DFT-PBEsol gives Ni substituting for Mg in ilmenite-type MgGeO3 (space group R-3) (1 in 8) a total spin magnetic moment of the cell of 1.999 μB, a maximum spin magnetic moment on a single atom of 1.547 μB and a median of the optical transition energies of 10.15 eV.